According to optPBE-vdW, Ta6Al7 in R-3m (uniaxial strain ε = -1% along [11-20]) has a density of states within about 0.4 eV of the Fermi level of 0.605 states/eV per atom, an energy relative to the unstrained cell of 1.245 meV/atom and a uniaxial stress, positive in tension of -2.466 GPa.
At the DFT (LDA) level, NpAlGa in P6_3/mmc shows a density of states within about 0.4 eV of the Fermi level of 1.700 states/eV per atom, a spin polarisation near the Fermi level of 24.63 %, a largest spin moment on one atom of 2.771 μB and an energy relative to the P6/mmm order with 20% unlike pairs of 14.29 meV/atom.
At the HSE12s level, PdCo2PtGe2 in Amm2 shows a density of states within about 0.4 eV of the Fermi level of 0.239 states/eV per atom and a largest spin moment on one atom of 1.907 μB.
According to DFT (LDA), Cu5RuAl6 in Cmmm has a density of states within about 0.4 eV of the Fermi level of 0.247 states/eV per atom.
According to MS-PBEl, Pb5Se5S in C2/m has a density of states within about 0.4 eV of the Fermi level of 0.531 states/eV per atom.
According to DFT-PBEsol, Ni2Pd2GeSi in P4/mmm has a density of states within about 0.4 eV of the Fermi level of 0.466 states/eV per atom.
According to DFT-PBEsol, Mg6Rh4ZnCdSi4 in Cm has a density of states within about 0.4 eV of the Fermi level of 0.242 states/eV per atom.
According to DFT-r2SCAN, TaFe2B in Cmcm has a density of states within about 0.4 eV of the Fermi level of 0.565 states/eV per atom, a spin polarisation near the Fermi level of -13.33 %, a shear modulus (Hill average) of 145.1 GPa, a Young's modulus (Hill average) of 358.3 GPa, a largest spin moment on one atom of 2.041 μB and a Poisson's ratio (Hill average) of 0.234.
According to DFT (LDA), Ba4CuAuSi6 in Fmm2 has a density of states within about 0.4 eV of the Fermi level of 0.400 states/eV per atom.
According to rev-vdW-DF2, VS2 in R-3m has a density of states within about 0.4 eV of the Fermi level of 0.613 states/eV per atom.
At the DFT-r2SCAN level, Sb2Ga2PAs3 in F-43m shows a density of states within about 0.4 eV of the Fermi level of 0.500 states/eV per atom.
At the vdW-DF2 level, Sc2IrNi2Pt in C2/c ([001]–[010] shear strain: +1.12%) shows a density of states within about 0.4 eV of the Fermi level of 0.862 states/eV per atom.